Simulation summary

| Formula | Space group | Case | Theory | Remark | 0 K emission peak width (FWHM) for capture of a VBM hole by the -2 charge state [eV] |
|---|---|---|---|---|---|
| monoclinic HfO2 | P21/c, #14 | H-F pair (H_{i}–F_{O}), 3-fold Hf-coordinated O site, mean distance 2.08 Å, total magnetic moment 1 μB for q = -1 and 0 μB for q = -2, metastable configuration for q = -2 | HSE06 | one charge is never the lowest (negative U); one charge would lose its carrier to a band; the host also self-traps holes; such values missed their lab check | 0.49 |